formula	space group	theory	result
Rb₃Rh₂IrSe₆	C2/m	r2SCAN meta-GGA	electron DOS effective mass 1.3 m₀; effective density of states in the conduction band at 300 K 3.6e+19 cm^-3; ΔE to next CB 0.25 eV; hole eff. mass 1.1 m₀; hole density-of-states effective mass 4.5 m₀; N_V (300 K) 2.4e+20 cm^-3
CsCuHgS₂	P2/c	r²SCAN+rVV10	electron DOS effective mass 0.96 m₀; effective density of states in the conduction band at 300 K 2.4e+19 cm^-3; ΔE to next CB 0.02 eV; hole eff. mass 1.4 m₀; hole density-of-states effective mass 1.8 m₀; N_V (300 K) 6.3e+19 cm^-3
K2NaLiSe2	Ibam	r²SCAN+rVV10	electron DOS effective mass 0.28 m₀; effective density of states in the conduction band at 300 K 3.8e+18 cm^-3; ΔE to next CB 1.27 eV; hole eff. mass 1.9 m₀; hole density-of-states effective mass 4.8 m₀; N_V (300 K) 2.6e+20 cm^-3
CsNaPuF₆	P-31c	r2SCAN meta-GGA	electron DOS effective mass 23 m₀; effective density of states in the conduction band at 300 K 2.8e+21 cm^-3; energy distance to the next-lowest conduction band with the same spin orientation 0.00 eV; separation between E_c↑ and E_c↓ 0.94 eV; hole density-of-states effective mass 26 m₀; N_V (300 K) 3.4e+21 cm^-3